Relaxed structures from a DFT study of SiH2CH3 adsorbed on Si-terminated C54-TiSi2(111) precovered with 10.3 CH3 per nm²

They can include metastable forms and reference structures, such as a clean host or a free molecule. Learned potentials proposed many of the starting structures, and made any amorphous part.

A slab (C15H47Si49Ti24), relaxed in rev-vdW-DF2 with the first 30 atoms held:
135
Lattice="11.8869 0 0 -3.2621 11.4608 0 0 0 25" pbc="T T F"
Si 0.07 2.651 6
Si 6.014 2.651 6
Si 2.945 6.471 6
Si 8.889 6.471 6
Si -0.123 10.292 6
Si 5.82 10.292 6
Si 3.042 1.896 6.934
Si 8.986 1.896 6.934
Si -0.026 5.716 6.934
Si 5.917 5.716 6.934
Si 2.849 9.536 6.934
Si 8.792 9.536 6.934
Ti 5.072 0.384 7.256
Ti 11.016 0.384 7.256
Ti 2.004 4.204 7.256
Ti 7.947 4.204 7.256
Ti -1.065 8.024 7.256
Ti 4.879 8.024 7.256
Ti -0.968 3.448 8.19
Ti 4.975 3.448 8.19
Ti 1.907 7.269 8.19
Ti 7.85 7.269 8.19
Ti -1.162 11.089 8.19
Ti 4.782 11.089 8.19
Si 1.062 1.936 8.512
Si 7.005 1.936 8.512
Si 3.937 5.757 8.512
Si 9.88 5.757 8.512
Si 0.868 9.577 8.512
Si 6.812 9.577 8.512
Si 4.029 1.222 9.407
Si 6.915 4.996 9.441
Si 3.791 8.812 9.424
Si 9.935 1.227 9.477
Si 0.963 5.015 9.461
Si -2.166 8.864 9.45
Si 5.774 7.245 9.642
Si 2.914 3.422 9.696
Si -0.155 7.256 9.728
Si 2.706 11.055 9.657
Si 8.63 11.128 9.719
Si 8.928 3.45 9.809
Si -0.21 10.319 10.469
Si 5.665 10.285 10.539
Si 6.05 2.763 10.558
Si -0.017 2.648 10.769
Si 2.837 6.51 10.785
Si 8.766 6.558 10.757
Ti 7.852 1.056 11.035
Ti 4.857 4.931 10.965
Ti 1.79 8.832 11.024
Ti 7.675 8.83 11.046
Ti 2.119 1.172 11.102
Ti -1.081 5.059 11.051
Ti 4.779 7.972 11.813
Ti 5.074 0.37 11.853
Ti 10.671 0.357 11.902
Ti 1.981 4.276 11.92
Ti -1.192 8.135 11.906
Ti 8.008 4.147 12.049
Si 4.056 2.718 12.108
Si 6.713 6.376 12.171
Si -2.363 10.535 12.216
Si 0.763 6.458 12.279
Si 3.721 10.226 12.319
Si 10.624 3.163 12.796
Si -0.111 10.573 12.943
H 1.739 1.56 13.032
Si 6.372 2.32 13.087
Si 6.101 9.789 13.098
C 2.435 2.43 13.234
H 9.291 8.655 13.211
Si 8.871 1.759 13.289
Si 9.8 5.926 13.276
H 3.25 7.807 13.414
H 1.796 3.267 13.623
H -0.283 8.461 13.692
C 0.448 7.613 13.795
C 9.248 7.713 13.832
H 11.12 0.316 13.936
C 6.932 5.488 13.907
H 4.724 6.84 13.887
C -3.067 11.199 13.927
H 7.473 4.491 13.989
H 8.164 7.694 14.009
C 2.943 10.709 14.017
H 2.078 11.418 14.002
H 1.356 8.15 14.102
H 2.963 2.128 14.15
H 5.916 5.231 14.225
C 3.709 7.157 14.196
H 0.927 0.388 14.421
H 0.323 2.244 14.548
C -0.296 3.142 14.467
Si 2.647 5.594 14.467
H 2.579 9.801 14.518
H 4.514 3.918 14.564
H 0.339 4.029 14.581
H 0.07 7.031 14.641
H 8.608 10.35 14.592
H 3.698 11.179 14.65
H 7.387 6.106 14.684
H -2.133 7.938 14.784
C -0.191 10.627 14.9
C 6.097 2.23 15.015
C 9.882 5.407 15.149
H 3.809 7.777 15.101
C 9.021 1.464 15.182
H 5.037 2.017 15.204
H 3.042 0.207 15.261
H 10.898 3.121 15.312
C 3.834 4.369 15.288
H 9.461 4.406 15.298
H -1.075 10.103 15.289
H 0.703 10.159 15.332
H 10.059 1.213 15.433
H 8.409 0.625 15.533
H 6.67 1.441 15.501
H 6.349 3.179 15.509
Si 6.107 9.481 15.535
H -0.995 5.421 15.579
H 9.27 6.108 15.732
H 8.735 2.354 15.761
H 3.281 3.561 15.795
H 4.737 9.854 16.027
H 4.428 4.884 16.063
C 1.689 5.959 16.105
H 5.898 7 16.083
H 1.132 6.899 16.185
H 7.034 10.465 16.187
H 7.569 7.58 16.33
H 1.02 5.133 16.392
C 6.507 7.848 16.417
H 2.482 5.994 16.872
H 6.299 8.014 17.487

A slab (C15H47Si49Ti24), relaxed in rev-vdW-DF2 with the first 30 atoms held:
135
Lattice="11.8869 0 0 -3.2621 11.4608 0 0 0 25" pbc="T T F"
Si 0.07 2.651 6
Si 6.014 2.651 6
Si 2.945 6.471 6
Si 8.889 6.471 6
Si -0.123 10.292 6
Si 5.82 10.292 6
Si 3.042 1.896 6.934
Si 8.986 1.896 6.934
Si -0.026 5.716 6.934
Si 5.917 5.716 6.934
Si 2.849 9.536 6.934
Si 8.792 9.536 6.934
Ti 5.072 0.384 7.256
Ti 11.016 0.384 7.256
Ti 2.004 4.204 7.256
Ti 7.947 4.204 7.256
Ti -1.065 8.024 7.256
Ti 4.879 8.024 7.256
Ti -0.968 3.448 8.19
Ti 4.975 3.448 8.19
Ti 1.907 7.269 8.19
Ti 7.85 7.269 8.19
Ti -1.162 11.089 8.19
Ti 4.782 11.089 8.19
Si 1.062 1.936 8.512
Si 7.005 1.936 8.512
Si 3.937 5.757 8.512
Si 9.88 5.757 8.512
Si 0.868 9.577 8.512
Si 6.812 9.577 8.512
Si 4.008 1.228 9.445
Si 6.863 4.997 9.43
Si 3.778 8.855 9.416
Si 9.926 1.247 9.461
Si 0.989 5.023 9.465
Si -2.177 8.867 9.467
Si 5.746 7.27 9.618
Si -0.167 7.239 9.725
Si 2.719 11.105 9.691
Si 8.642 11.134 9.718
Si 2.927 3.444 9.754
Si 8.895 3.46 9.791
Si 5.933 2.606 10.529
Si -0.211 10.342 10.494
Si 5.724 10.349 10.53
Si 0.068 2.667 10.579
Si 8.734 6.494 10.657
Si 2.842 6.506 10.78
Ti -1.066 4.995 11.008
Ti 2.126 1.175 11.123
Ti 7.965 1.183 11.148
Ti 4.827 4.853 11.053
Ti 1.785 8.848 11.065
Ti 7.735 8.812 11.204
Ti 4.748 8.061 11.78
Ti 4.961 0.369 11.942
Ti 10.784 0.459 11.887
Ti 7.742 4.187 11.898
Ti -1.249 8.111 11.876
Ti 1.988 4.267 11.98
Si 6.633 6.433 12.058
Si 0.717 6.488 12.214
Si 3.802 10.363 12.239
Si -2.34 10.508 12.237
Si -0.473 3.03 12.773
Si 3.661 2.49 12.905
Si 6.104 2.515 13.009
Si -0.108 10.316 13.04
Si 6.086 10.003 13.068
H 7.825 8.215 13.188
Si 9.211 2.204 13.276
Si 9.77 4.597 13.305
H 3.167 7.825 13.316
C 8.946 8.22 13.271
H 9.215 7.15 13.395
H 4.802 7.092 13.748
C 7.009 5.763 13.818
H 4.92 0.163 13.894
H 11.209 0.478 13.878
H 7.404 4.712 13.899
C 0.114 7.259 13.865
H -0.708 8.016 13.871
C -2.994 11.332 13.893
H 1.719 3.568 14.028
C 3.767 7.303 14.095
C 0.653 3.32 14.246
H 9.128 8.732 14.225
H 1.039 0.545 14.274
H 6.033 5.687 14.299
Si 2.744 10.564 14.289
H 7.669 6.377 14.44
H 0.933 7.776 14.376
H 2.022 9.275 14.414
Si 2.997 5.608 14.522
H -0.253 6.437 14.483
H 8.683 10.571 14.654
H 2.388 1.494 14.8
C 3.329 2.049 14.773
H 0.272 4.169 14.819
H 0.688 2.443 14.902
C 6.459 2.458 14.909
H 3.845 7.975 14.962
C 6.251 9.588 14.959
C -0.395 10.178 14.986
H 7.064 1.569 15.086
C 9.412 1.74 15.146
H 6.721 8.598 15.079
H 4.094 1.383 15.18
H 7.042 3.325 15.245
H 5.151 4.325 15.205
C 9.749 5.082 15.175
H -1.355 9.688 15.197
H 9.716 6.171 15.325
H 8.989 0.751 15.364
H 10.487 1.69 15.381
H 3.22 2.908 15.441
H 5.259 9.536 15.423
H 5.569 2.391 15.537
H 0.384 9.577 15.469
H 6.848 10.32 15.521
H -0.406 11.16 15.468
H 8.849 4.661 15.646
H -1.271 4.694 15.727
C 4.394 4.945 15.68
H 8.966 2.467 15.834
H 0.879 6.377 15.975
H 4.89 5.824 16.128
C 1.852 5.888 16.062
C 3.153 10.906 16.121
H 4.075 11.457 16.332
H 3.968 4.369 16.513
H 1.694 4.911 16.55
H 3.217 9.92 16.608
H 2.313 11.451 16.581
H 2.46 6.489 16.762

A slab (C15H47Si49Ti24), relaxed in rev-vdW-DF2 with the first 30 atoms held:
135
Lattice="11.8869 0 0 -3.2621 11.4608 0 0 0 25" pbc="T T F"
Si 0.07 2.651 6
Si 6.014 2.651 6
Si 2.945 6.471 6
Si 8.889 6.471 6
Si -0.123 10.292 6
Si 5.82 10.292 6
Si 3.042 1.896 6.934
Si 8.986 1.896 6.934
Si -0.026 5.716 6.934
Si 5.917 5.716 6.934
Si 2.849 9.536 6.934
Si 8.792 9.536 6.934
Ti 5.072 0.384 7.256
Ti 11.016 0.384 7.256
Ti 2.004 4.204 7.256
Ti 7.947 4.204 7.256
Ti -1.065 8.024 7.256
Ti 4.879 8.024 7.256
Ti -0.968 3.448 8.19
Ti 4.975 3.448 8.19
Ti 1.907 7.269 8.19
Ti 7.85 7.269 8.19
Ti -1.162 11.089 8.19
Ti 4.782 11.089 8.19
Si 1.062 1.936 8.512
Si 7.005 1.936 8.512
Si 3.937 5.757 8.512
Si 9.88 5.757 8.512
Si 0.868 9.577 8.512
Si 6.812 9.577 8.512
Si 4.034 1.221 9.41
Si 6.908 4.995 9.434
Si 3.782 8.824 9.422
Si 9.93 1.235 9.477
Si 0.967 5.009 9.457
Si -2.16 8.857 9.451
Si 5.768 7.246 9.633
Si 2.92 3.415 9.697
Si -0.149 7.25 9.723
Si 2.708 11.07 9.671
Si 8.631 11.123 9.702
Si 8.924 3.453 9.834
Si -0.207 10.326 10.462
Si 5.659 10.281 10.514
Si 6.075 2.771 10.603
Si -0.009 2.648 10.771
Si 2.836 6.519 10.774
Si 8.76 6.55 10.762
Ti 4.849 4.937 10.941
Ti -1.077 5.058 11.047
Ti 1.786 8.846 11.039
Ti 7.668 8.828 11.035
Ti 7.864 1.044 11.077
Ti 2.125 1.169 11.101
Ti 4.768 7.989 11.79
Ti 5.069 0.375 11.88
Ti 10.708 0.359 11.871
Ti 2.001 4.271 11.912
Ti -1.192 8.096 11.909
Si 4.083 2.729 12.123
Ti 7.975 4.136 12.091
Si 6.704 6.394 12.157
Si -2.346 10.507 12.186
Si 0.782 6.449 12.251
Si 3.699 10.223 12.388
Si 10.62 3.168 12.797
Si -0.082 10.49 12.931
H 1.745 1.557 13.022
Si 6.094 9.85 13.043
Si 6.438 2.26 13.19
C 2.445 2.424 13.223
Si 8.919 1.705 13.335
Si 9.755 5.894 13.276
H 9.347 8.651 13.26
H 3.26 7.88 13.485
H 1.812 3.264 13.615
H 4.743 6.846 13.722
H -0.308 8.375 13.709
C 0.447 7.553 13.79
C 9.252 7.693 13.847
H 11.147 0.283 13.884
C 6.848 5.55 13.919
C -3.032 11.183 13.898
H 8.167 7.703 14.008
H 2.977 2.116 14.135
H 7.402 4.57 14.053
H 1.34 8.11 14.105
C 2.986 10.656 14.139
H 2.095 11.327 14.136
H 5.824 5.273 14.188
C 3.77 7.156 14.156
H 0.95 0.392 14.381
Si 2.715 5.592 14.405
H 0.349 2.289 14.549
C -0.272 3.185 14.454
H 0.365 4.075 14.53
H 4.521 3.791 14.605
H 0.088 6.937 14.622
H 2.665 9.733 14.647
H 8.654 10.342 14.575
H 7.244 6.199 14.711
H 3.741 11.166 14.749
H -2.139 7.869 14.814
C 6.158 9.45 14.944
C -0.251 10.437 14.878
C 9.79 5.363 15.148
H 3.985 7.679 15.101
H 6.399 8.385 15.083
C 9.278 1.332 15.189
H -1.082 9.79 15.192
H 10.346 1.124 15.323
H 10.94 3.188 15.312
H 9.411 4.344 15.286
C 3.872 4.37 15.275
H 0.671 10.064 15.341
H -0.439 11.441 15.275
H 5.173 9.621 15.402
H 8.728 0.458 15.545
H 6.894 10.047 15.501
H -1.106 5.434 15.617
Si 6.192 2.166 15.659
H 9.12 6.035 15.702
H 9.025 2.178 15.841
H 3.247 3.676 15.853
H 3.655 1.706 15.954
H 4.501 4.912 16.001
C 1.752 5.994 16.039
H 1.37 7.019 16.132
H 6.543 3.54 16.154
H 0.929 5.298 16.257
H 7.141 1.274 16.375
C 4.596 1.555 16.49
H 4.705 0.484 16.706
H 2.494 5.857 16.843
H 4.516 2.086 17.452

A slab (C14H42Si48Ti24), relaxed in rev-vdW-DF2 with the first 30 atoms held:
128
Lattice="11.8869 0 0 -3.2621 11.4608 0 0 0 25" pbc="T T F"
Si 0.07 2.651 6
Si 6.014 2.651 6
Si 2.945 6.471 6
Si 8.889 6.471 6
Si -0.123 10.292 6
Si 5.82 10.292 6
Si 3.042 1.896 6.934
Si 8.986 1.896 6.934
Si -0.026 5.716 6.934
Si 5.917 5.716 6.934
Si 2.849 9.536 6.934
Si 8.792 9.536 6.934
Ti 5.072 0.384 7.256
Ti 11.016 0.384 7.256
Ti 2.004 4.204 7.256
Ti 7.947 4.204 7.256
Ti -1.065 8.024 7.256
Ti 4.879 8.024 7.256
Ti -0.968 3.448 8.19
Ti 4.975 3.448 8.19
Ti 1.907 7.269 8.19
Ti 7.85 7.269 8.19
Ti -1.162 11.089 8.19
Ti 4.782 11.089 8.19
Si 1.062 1.936 8.512
Si 7.005 1.936 8.512
Si 3.937 5.757 8.512
Si 9.88 5.757 8.512
Si 0.868 9.577 8.512
Si 6.812 9.577 8.512
Si 4.026 1.237 9.401
Si 6.909 4.997 9.437
Si 3.765 8.794 9.446
Si 9.922 1.233 9.481
Si 0.964 5.028 9.464
Si -2.169 8.852 9.454
Si 2.72 11.042 9.646
Si 2.908 3.426 9.695
Si 5.766 7.249 9.661
Si -0.147 7.271 9.747
Si 8.631 11.125 9.7
Si 8.92 3.46 9.834
Si 5.613 10.229 10.414
Si -0.219 10.327 10.463
Si 6.066 2.763 10.586
Si -0.01 2.669 10.773
Si 2.824 6.541 10.794
Si 8.763 6.558 10.774
Ti 4.852 4.948 10.941
Ti 7.672 8.836 11.042
Ti 7.821 0.973 11.148
Ti 2.119 1.179 11.109
Ti -1.078 5.067 11.069
Ti 1.79 8.899 11.111
Ti 5.006 0.438 11.725
Ti 4.758 8.009 11.849
Ti 10.779 0.453 11.857
Ti 1.981 4.285 11.927
Ti -1.189 8.124 11.938
Si 4.064 2.754 12.128
Ti 7.958 4.123 12.084
Si 6.699 6.381 12.185
Si -2.33 10.528 12.234
Si 0.766 6.463 12.292
Si 5.875 10.181 12.693
Si 10.627 3.176 12.821
Si 3.444 10.192 12.773
Si -0.025 10.535 12.931
H 1.744 1.532 13.027
Si 6.372 2.2 13.143
C 2.419 2.425 13.221
H 9.29 8.645 13.248
Si 8.907 1.729 13.32
Si 9.749 5.907 13.287
H 4.659 6.57 13.535
H 1.755 3.243 13.608
H 3.307 7.78 13.656
C 0.436 7.575 13.832
H -0.3 8.42 13.753
H 11.149 0.32 13.917
C 6.853 5.483 13.939
C 9.221 7.7 13.86
H 7.421 4.507 14.048
H 8.137 7.703 14.042
C -3.091 11.127 13.952
H 2.951 2.136 14.139
H 1.347 8.108 14.138
H 5.833 5.197 14.217
C 3.855 6.978 14.184
H 0.912 0.247 14.514
C -0.31 3.122 14.508
Si 2.686 5.509 14.506
H 0.317 2.227 14.574
H 8.471 10.266 14.555
H 4.467 3.73 14.682
H 0.318 4.01 14.654
H 7.254 6.127 14.732
H 0.073 6.965 14.666
C 3.282 10.143 14.713
H -2.154 7.905 14.815
C -0.089 10.657 14.876
H 2.673 9.28 15.019
C 6.129 2.078 15.063
H 4.319 7.402 15.089
H 2.804 11.038 15.121
H 3.104 0.249 15.195
C 9.086 1.265 15.179
C 9.8 5.367 15.157
H 4.264 10.015 15.192
H 5.084 1.811 15.275
H 10.87 3.072 15.34
H 9.411 4.351 15.293
H -0.948 10.113 15.297
H 0.829 10.244 15.307
H 8.495 0.37 15.412
H 10.131 1.033 15.418
C 3.786 4.229 15.374
H 6.761 1.314 15.516
H 6.345 3.034 15.563
H -1.087 5.414 15.607
H 9.154 6.047 15.729
H 8.763 2.08 15.843
H 3.183 3.461 15.886
H 4.386 4.736 16.149
C 1.737 6.016 16.111
H 1.406 7.061 16.169
H 0.875 5.37 16.339
H 2.463 5.863 16.926
